First-principles data

[HSE06 on r2SCAN+rVV10 geometries] strontium and tungsten co-doped Hf0.5Zr0.5O2, antipolar orthorhombic phase (Pbca), at 6.25% and 6.25% of cation sites, respectively, relaxed lattice parameters and positions (zero stress), one Hf14Zr14Sr2W2O64 SQS, no configurational averaging (remark: not checked against measurements): top of the occupied states relative to that of the polar Pca2_1 phase, anion-aligned = 0.08 eV, conduction band minimum relative to that of the polar Pca21 phase (aligned at the anions) = -0.12 eV
[HSE06 on r2SCAN+rVV10 geometries] (Si, Ti)-codoped t-HfO2 (P42/nmc) with dopants on 6.25% and 6.25% of cation sites, respectively, relaxed lattice parameters and positions (zero stress), one Hf28Si2Ti2O64 SQS, no configurational averaging (remark: not checked against measurements; the polar phase is strongly distorted; the tetragonal cell is distorted, and is tetragonal only on average): top of the occupied states relative to that of the polar Pca2_1 phase, anion-aligned = -0.13 eV, conduction band minimum relative to that of the polar Pca21 phase (aligned at the anions) = -0.23 eV
[HSE06 on r2SCAN+rVV10 geometries] P21/c monoclinic HfO2 with 12.5% Al and 6.25% Si cation-site substitution and 3.12% compensating O-site vacancies, relaxed lattice parameters and positions (zero stress), one Hf26Al4Si2O62 SQS, no configurational averaging (remark: not checked against measurements): top of the occupied states relative to that of the polar Pca2_1 phase, anion-aligned = 0.12 eV, conduction band minimum relative to that of the polar Pca21 phase (aligned at the anions) = 0.42 eV
[HSE06 on r2SCAN+rVV10 geometries] tetragonal (P42/nmc) Hf0.75Zr0.25O2 with Ga on 6.25% of the cation sites and compensating vacancies on 1.56% of the O sites, stress-free, one quasi-random Hf23Zr7Ga2O63 cell (remark: not checked against measurements; the tetragonal cell is distorted, and is tetragonal only on average): top of the occupied states relative to that of the polar Pca2_1 phase, anion-aligned = -0.08 eV, conduction band minimum relative to that of the polar Pca21 phase (aligned at the anions) = 0.54 eV
[HSE06 on r2SCAN+rVV10 geometries] tetragonal HfO2 in P42/nmc with La at 12.5% and Si at 6.25% of the cation sites and O vacancies at 3.12% of the O sites for charge neutrality, relaxed lattice parameters and positions (zero stress), one Hf26La4Si2O62 SQS, no configurational averaging (remark: not checked against measurements; the tetragonal cell is distorted, and is tetragonal only on average): top of the occupied states relative to that of the polar Pca2_1 phase, anion-aligned = 0.01 eV, conduction band minimum relative to that of the polar Pca21 phase (aligned at the anions) = -0.02 eV
[HSE06 on r2SCAN+rVV10 geometries] monoclinic (P21/c) HfO2 with Ga on 9.38% of the cation sites and V on 9.38% of the cation sites, stress-free, one quasi-random Hf26Ga3V3O64 cell (remark: not checked against measurements): top of the occupied states relative to that of the polar Pca2_1 phase, anion-aligned = 0.12 eV, conduction band minimum relative to that of the polar Pca21 phase (aligned at the anions) = 0.35 eV